First-principles data

Formula, Symmetry, Case, expt., Method, Remark, Result
Cr2Si, P-3m1, -2.4% biaxial strain in the (11-20) plane, -, r2SCAN, doubtful, calculated E_gap 0.00 eV
LaYS3, P3m1, -, -, PBE, -, unit-cell parameter a 4.521 Å; c-axis length 7.105 Å; density 4.278 g cm⁻³; avg. NN distance rNN 2.794 Å
ZrSnS2Se2, -, "two-dimensional crystal, +1% in-plane biaxial strain", -, r2SCAN, -, electron affinity 6.21 eV
RbBiRu2O6, P4/mmm, -, -, vdW-DF2, -, mean density of states in a window of roughly ±0.2 eV centred on EF 0.549 states/eV per atom
In3AlN2Sb2, Pmm2, -1.6% uniaxial strain along [010], -, PW91, -, mean density of states in a window of roughly ±0.2 eV centred on EF 0.363 states/eV per atom
YNi2Ga3, P6/mmm, -, -, PBE, -, magnetic moment 0.00 μ_B/atom
RuFe3Si4, R3, (0001)-plane biaxial strain: +1%, -, PET-OMat-S (machine-learned potential), -, min. optical phonon freq. at Γ (imag. as negative) 178.4 1/cm
Y2SSe2, P-6m2, -, -, PBEsol, -, volume 28.9 A^3/atom
H-phase Ti2CS, -, pressure: 8 GPa, "Ti2CS (MAX phase, P63/mmc) at ambient pressure: band gap = 0 eV (a metal, no gap)", WC, -, calculated E_gap 0.00 eV
Zr2TiGeO8, Cm, -, -, PBEsol, doubtful, me* 6.64 m_e
ordered Sc0.5In0.5N, C2, -, -, r2SCANh, -, calculated smallest direct gap 2.874 eV
K2TaVO6, Amm2, (001)-plane biaxial strain: -1.5%, -, PBEsol, -, volume 12.1 A^3/atom
PtCu2O4, I41/a, -, -, PET-MAD-S 1.6 (machine-learned potential), -, elastic tensor component C44 28.35 GPa; Poisson's ratio (Voigt–Reuss–Hill average) 0.340; polycrystalline longitudinal elastic wave velocity vl 4.728 km s⁻¹; aggregate shear-wave velocity VS 2.329 km s⁻¹; Debye temperature from elastic constants 353.1 K
CoNiB2, P4/mmm, -, -, PBE, -, mean density of states in a window of roughly ±0.2 eV centred on EF 0.447 states/eV per atom; mean carrier speed at the Fermi energy 4.290 10⁵ m/s; spin polarization near the Fermi level 19.20 %; largest atomic spin magnetic moment 0.574 μ_B; Drude plasma energy ħω_p averaged over directions 6.184 eV; ab-plane unscreened plasma frequency 6.521 eV
PbCaF4, R-3m, -, -, PET-MAD-S 1.6 (machine-learned potential), -, min. optical phonon freq. at Γ (imag. as negative) 44.89 1/cm
rock-salt NaBr, Fm-3m, -, band gap = 7.5 eV (NaCl structure), r2SCAN, -, calculated E_gap 5.03 eV
LiScCoH5, P4/nmm, -, -, PET-OMat-S (machine-learned potential), -, min. optical phonon freq. at Γ (imag. as negative) 124.8 1/cm
ordered LaTa0.5Nb0.5O4, P2, lattice parameters set to Lu2TaNbO8 values, -, vdW-DF2, -, me* 2.04 m_e
GeSc4Te7, P-3m1, (0001)-plane biaxial strain: +1.6%, -, rev-vdW-DF2, -, hole effective mass mh* harmonically averaged over directions 0.511 m_e; total energy per atom referenced to zero strain 3.490 meV atom⁻¹; average in-plane stress (tensile positive) 1.255 GPa
SiSn, Pmma, -, -, LAK, doubtful: the gap is so narrow that the bands may be crossed or inverted, calculated smallest direct gap 0.084 eV
CrFeO3, R3c, "+2% (0001) biaxial strain, out-of-plane dimension fixed", -, PBE, -, avg. NN distance rNN 1.976 Å; shortest Fe–neighbor distance in the first coordination shell 1.975 Å; largest Fe–ligand distance in the first coordination shell 2.183 Å
BaMnPd2, P4/mmm, -, -, SevenNet-l3i5 (machine-learned potential), -, G_VRH 17.51 GPa; Young's modulus E in the Hill approximation 47.76 GPa; elastic tensor component C11 57.83 GPa; elastic tensor component C12 49.62 GPa; elastic tensor component C13 56.44 GPa; elastic tensor component C33 131.3 GPa
Fe2PtNi5, Pmmm, -, -, PBE, -, magnetic moment 1.19 μ_B/atom
SrFeO2, P4/mmm, +1.6% biaxial strain in the (001) plane, -, WC, -, magnetic moment 0.76 μ_B/atom
RbMnTlF6, Imma, -, -, r2SCAN, -, magnetic moment 0.00 μ_B/atom
ordered PbZr0.5Ti0.5O3, Pmm2, (001)-plane biaxial strain: -1%, -, PBEsol, -, volume 13.6 A^3/atom
TiPt3Si4, Pm, (001)-plane biaxial strain: +1.5%, -, PBEsol, "doubtful: the average over energy may be far from the value at the Fermi level itself, and can even change the other way", mean density of states in a window of roughly ±0.2 eV centred on EF 0.565 states/eV per atom
tetragonal HfO2, -, (001)-plane biaxial strain: -3.6%, -, PBEsol, -, total energy per atom referenced to zero strain 58.30 meV atom⁻¹; average in-plane stress (tensile positive) -24.77 GPa
Sn3Si7, Imm2, -, -, SevenNet-0 (machine-learned potential), -, volume 24.1 A^3/atom
ordered AlP0.5As0.5, P3m1, -2% uniaxial deformation along [0001], -, PBE, -, total energy per atom referenced to zero strain 3.950 meV atom⁻¹; uniaxial stress (tension positive) -2.832 GPa
Sn2GeMgO4, -, "sheet, +1.6% uniaxial strain along a shortest lattice vector, other dimensions held", -, PBEsol, -, me* 0.60 m_e
TaW2Mo2C5, P3m1, "P3m1 ordering, 7% unlike pairs", -, PBEsol, -, mean density of states in a window of roughly ±0.4 eV centred on EF 0.296 states/eV per atom; ΔE relative to the P3m1 ordered structure (20% unlike pairs) -0.295 meV atom⁻¹